First-principles data

## cubic LuScNi4 [F-43m]
DFT (r2SCAN) results
heat of formation: -0.47 eV/atom

## Sr3Pd2Ag [Pnma]
DFT (r2SCAN) results
heat of formation: -0.46 eV/atom

## CuMoO4-III [P-1]
DFT (r2SCAN) results
heat of formation: -1.65 eV/atom
experiment: formation enthalpy -225 kcal/mol (298 K)

## tetragonal Na2RaSnS4 [I-42m]
r2SCAN+rVV10 results
heat of formation: -1.39 eV/atom

## LaPtAs [P63/mmc]
DFT (r2SCAN) results
heat of formation: -1.47 eV/atom

## monoclinic SrAgSbSe3 [P21/m]
r2SCAN+rVV10 results
heat of formation: -0.90 eV/atom

## CuCo2S4 [Fd-3m]
DFT (r2SCAN) results
heat of formation: -0.52 eV/atom

## cubic Cs4SrNp3O12 [Im-3m]
DFT (r2SCAN) results
heat of formation: -2.84 eV/atom